First-principles data

Compound	Symmetry	Case	Functional	Remark	Result
titanium(IV) oxide	I41/amd	anatase-type lattice, tensile strain along [001] under uniaxial stress, other stresses relaxed	r2SCAN meta-GGA	-	transverse strain along [100] at 15% tensile strain -4.4 %
α-cristobalite SiO2(101) with 4.9 NH2 per nm²	-	etch step (*O)3SiF + HF(g) → (*O)2SiF2 + *OH (HF breaking the Si-O back bond), 1.63 nm² cell	transition-state theory on r²SCAN+rVV10	this method missed its lab check on barriers; the surface is metastable, as it has a lower form	log10 reaction rate (s⁻¹ per free site, from gas, 1 Torr, 250 °C) -4.4; log10 reaction rate (s⁻¹ per free site, from gas, 1 Torr, 600 °C) -1.6; log₁₀ of the surface reaction rate constant k (s⁻¹) from the adsorbed state at 25 °C -10.3; log₁₀ of the surface reaction rate constant k (s⁻¹) from the adsorbed state at 250 °C -0.6; log₁₀ of the surface reaction rate constant k (s⁻¹) from the adsorbed state at 600 °C 4.6
reaction Mo((CH3)3CN)2Cl2* → Mo((CH3)3CN)Cl2* + (CH3)3CN* on Mo(110) precovered with 3.4 C2H5 per nm²	-	cell cross-section 1.75 nm^2	harmonic transition-state theory on optB88-vdW//rev-vdW-DF2	the same calculation in rev-vdW-DF2 missed its lab check on clean surfaces' barriers; it may split as it lands; may be too fast, as any rise to the separated fragments isn't counted	log10(k_f/s⁻¹) at 200 °C 3.6; log10(k_f/s⁻¹) at 300 °C 5.0; log10(k_f/s⁻¹) at 400 °C 6.0
AlH2(iPr-amd) adsorbed on Al/Ni-terminated NiAl(110)	-	iPr-amd: N,N'-diisopropylacetamidinate	optB88-vdW//rev-vdW-DF2	the same calculation in rev-vdW-DF2 missed its lab check on binding energies	adsorption Gibbs free energy ΔG_ads(T, p) at T = 400 °C and p = 10 Pa, harmonic approximation -0.28 eV
CuCl(110)	-	top Cu atom (originally bonded to 3 Cl) carrying 1 H (the surface has 1 Cl fewer), 1.60 nm² cell	r²SCAN+rVV10	the whole slab distorted, so it may not be the real surface	Bader partial charge on the copper atom 0.51 e; outward displacement of the Cu atom -0.51 Å; bond length from the Cu atom to its nearest bonded surface atom 2.32 Å; number of unbroken bonds between the Cu atom and the surface 2
reaction GeH2(GeH3)-GeH3 + H2O (Ge-Ge cleavage, aqueous, Ge cluster model)	-	no extra explicit waters, [etchant] = 1 mol/L, direct path with no adduct formed	r²SCAN-D4/SMD//B3LYP-D4	this method missed its lab check; the change with temperature is unreliable; ωB97M-V's barriers for Ge and SiGe are far above those from measured etch rates	log10 of the per-bond transition state theory rate in s⁻¹ at 80 °C in pure H2O -16.3; log10 of the per-bond transition state theory rate in s⁻¹ at 160 °C in pure H2O -11.6
zinc-blende gallium(III) antimonide	-	Bi on the Ga site	HSE06 hybrid DFT	an unsure finite-size correction; unreliable, as a larger cell changes the relaxation energy greatly	d_FC (hole capture, initial charge state 0) 0.43 eV; ⟨ħω⟩ (h⁺ capture, initial q = 0) 9 meV
beryllium and tin co-doped GaN, rocksalt phase, at 8.33% and 8.33% of the cation sites, respectively	-	stress-free, Ga40Be4Sn4N48 SQS supercell, one configuration	GGA-PBEsol	not checked against measurements	lattice parameter a 4.260 Å
yttrium substituting for zinc at the 180-degree domain wall on (21-30) in wurtzite ZnO	-	IDB* model, kink interval 2½ cells, step mechanism: kink motion, charge: +1, wall area per defect: 89 Å²	r²SCAN on r²SCAN+rVV10 geometries	not checked against measurements; uncorrected for its images' field, which can attract the wall	activation energy for the domain wall to step through the defect (easier direction) 0.213 eV; energy barrier for the DW to step through the point defect, hard direction of motion 0.217 eV; highest overall energy barrier for domain-wall motion past the defect in the easier direction 0.621 eV; overall energy barrier for the domain wall to pass the defect, harder direction 0.621 eV
reaction CHCHCCH(O)CH2CH2CCH* + O* → CHCHCCH(O)CH2CH2CC* + OH* on the Rh(100) surface	-	-	r²SCAN+rVV10//rev-vdW-DF2	the same calculation in rev-vdW-DF2 missed its lab check	reaction barrier referenced to the separately adsorbed reactants 1.28 eV
AlH(CH3)2* dissociation to Al(CH3)2* + H* on the (100) face of Al-terminated RuAl carrying 2.5 acetylacetonate per nm²	-	1.61 nm² cell, acac: acetylacetonate	harmonic transition-state theory on RPBE//rev-vdW-DF2	the barrier may be too high, as the path starts above the reactants' lowest state; the layer rearranges into a higher form than its reference, and a lower one may exist	log10(k_f/s⁻¹) at 200 °C -2.1; log10(k_f/s⁻¹) at 300 °C 0.7; log10(k_f/s⁻¹) at 400 °C 2.6; log10 of the site-normalized backward rate constant in s⁻¹ at unit coverages, 300 °C 5.0; log10(s_r) at 300 °C, with s_r the reactive sticking coefficient without blocking by the layer -14.8
platinum dialuminide	Fm-3m	V_Al–Cl complex	RPBE on rescaled r²SCAN geometries	not checked against measurements; the lowest interstitial has a host atom off its site, which may take a high barrier to reach; in the undisturbed crystal it would dissolve less, bind to vacancies much more strongly and perhaps move faster	common logarithm of the vacancy content per matrix atom that puts half of the Cl in Cl–vacancy complexes at 100 °C -8.1; common logarithm of the vacancy content per matrix atom that puts half of the Cl in Cl–vacancy complexes at 400 °C -4.3; common logarithm of the vacancy content per matrix atom that puts half of the Cl in Cl–vacancy complexes at 800 °C -2.6
4H-carborundum	P63mc	complex of Sc on the Si site and B on the Si site, 4H polytype, charge 0, C1 symmetry, local vibrational mode: the 2nd highest of 3, mostly of atoms other than the defect's B, in a phonon gap	r2SCAN meta-GGA	-	mode KE fraction on one C (1.61 Å from defect B) 0.28; fractional contribution to the mode kinetic energy from a C atom in the neighbourhood of the defect 0.20; mode KE fraction on one C (1.67 Å from defect B) 0.06; mode KE fraction on one C (1.84 Å from defect B) 0.04; mode KE fraction on one C (1.68 Å from defect B) 0.03; fraction of the mode's kinetic energy localized on the defect's B atom 0.02
hydroxylated (0001) surface of α-Al2O3 with a bridging OH density of 15.3 nm⁻²	-	Zr atom (in C7H11NZr; bonded to N and 5 C, and to 3 O of the surface) of the adsorbed product of the step O-H* + O-Zr(C5H5)(NMe2)2* → (O)2Zr(C5H5)(NMe2)* + HNMe2 (earlier: ZrCp(NMe2)3 binds at O-H and loses NMe2 as HNMe2), surface concentration Γ = 0.73 nm⁻²	PBEsol ΔSCF on r²SCAN+rVV10 geometries	not checked against measurements; the product may have lower forms; less sure for a transition metal in a compound	Zr 3d5/2 core-level binding-energy shift relative to Zr bonded to 3 N and 5 C in gaseous ZrCp(NMe2)3 -0.04 eV
reaction Ir(MeCp)(cod)* → Ir(cyclo[CH2CH2CHCHCH2CHCHCH])(MeCp)* + H* on Ir(100)	-	cod: 1,5-cyclooctadiene	harmonic transition-state theory on RPBE//rev-vdW-DF2	-	log10(k_f/s⁻¹) at 200 °C 7.0; log10(k_f/s⁻¹) at 300 °C 8.1; log10(k_f/s⁻¹) at 400 °C 8.8; reactive sticking coefficient at 300 °C (log10) -10.9
clean Re(0001)	-	ordered monolayer of the carboxylic acid C13H26O2 (R-COOH → RCOO* + ½ H2, R = dodecyl), 3.81 × 10¹⁴ molecules/cm², 1 per cell	rev-vdW-DF2	this kind of calculation missed its lab check; such changes were mostly too negative	Φ_coated − Φ_uncoated -1.66 eV
nickel monosilicide	Pnma	pair of substitutional Al on the Si site and off-centre substitutional C on the Ni site, MnP-type structure, 96-site supercell, pair separation 2.02 Å, ideal site separation 2.26 Å, 1 shared host neighbour(s), C coordinated by 3 Si and 1 Ni	r2SCAN meta-GGA	-	change in total relaxation volume on association of the two defects -0.1 Å^3; max. displacement of a matrix atom 0.22 Å; partial charge on aluminum from Bader analysis 1.94 e; minimum Al-Ni distance 2.38 Å; displacement of Al from the ideal lattice site 0.52 Å; partial charge on carbon from Bader analysis -2.56 e
fluorinated monoclinic HfO2(001), with 7.6 bridging F per nm², then modified (O replaced by 2 F: 0.9 per nm²)	-	recoil ejection of HfF4 from the surface, kick along the outward normal to the group HfF4 as a whole with ligands that it shared with its neighbours, which has 3 Hf-O and 3 F-Hf bonds to the surface and whose Hf lies 1.70 Å below the highest atom, 1.06 nm² cell at 0 K	r²SCAN molecular dynamics	not checked against measurements; may be off, as the trajectory didn't conserve energy well	outward E_kin of HfF4 after escape (estimate for 12.74 eV recoil) 1.50 eV
ZrSiO4	I41/amd	B on O's site	DD-RSH-CAM	an unsure finite-size correction	(5+/3+) charge transition level above the VBM 4.00 eV; (5+/3+) charge transition level below the CBM 4.00 eV
wurtzite AlN with Ca on 4.17% of the cation sites and Ge on 4.17% of the cation sites	-	stress-free, one quasi-random Al44Ca2Ge2N48 cell, lowest unconstrained path found for polarization reversal in 48 formula units	DFT-LDA	not checked against measurements	ferroelectric switching barrier 88.5 meV per formula unit
monoclinic-phase HfO2(010) capacitor with W(110) electrodes and 5.6 excess O atoms per nm²	-	Hf atom (bonded to 6 O at 2.05 to 2.18 Å and 1 H at 2.21 Å; bonded to the added H; 2.8 Å into the monoclinic HfO2(010) from the electrode's outer plane) at H on O's site (1.8 Å into the monoclinic HfO2(010) from the electrode's outer plane) in a stack	LAK ΔSCF on r²SCAN geometries	atoms' shifts narrowly missed their lab check; one small model of the interface; includes a wider rearrangement of the stack; without the defect, a final state screened by an electron from the metal, up to 1 eV under the poorly screened one; a final state screened by an electron from the metal, up to 1 eV under the poorly screened one; the frozen core made Hf's shifts 21% too large in test molecules	Hf 4f core-level shift (CLS) referenced to the same atom in the defect-free cell -0.65 eV
hafnium disilicide	Cmcm	freestanding 1.3-nm-diameter nanowire oriented along the [001] direction, modeled as a periodic Hf10Si20 cell of 30 atoms	RPBE on rescaled r²SCAN geometries	-	density of states at the Fermi level 0.406 states/(eV atom)
amorphous multicomponent oxide with In, Ga and Zn cations in a mole ratio of 3:2:1	-	O atom (bonded to 2 In and 2 Ga; to 1 In and 2 Ga without the defect; 3.78 Å from the defect) at an O vacancy with one H 3.5 Å away (charge -1; as H on metal; the missing O was bonded to 1 Ga and 3 Zn; the metals nearest to the vacant site are Zn at 1.5 Å, Ga at 1.7 Å, Zn at 2.0 Å, In at 3.3 Å and Ga at 3.5 Å)	HSE06 on r²SCAN geometries	such values missed their lab check; a learned potential made the glass; metals trap two of the electrons, and in HSE06 such forms are almost never as stable as charge +1	¹⁷O quadrupolar coupling constant C_Q 3.55 MHz
Al(N(CH3)2)2 adsorbed on Al/Co-terminated CoAl(110) precovered with 14.3 Al per nm²	-	cell cross-section 0.91 nm^2	rev-vdW-DF2	-	net QTAIM charge on the adsorbate -0.64 e; ΔΦ_ads -1.17 eV; highest harmonic vibrational frequency of the adsorbate 2987 cm^-1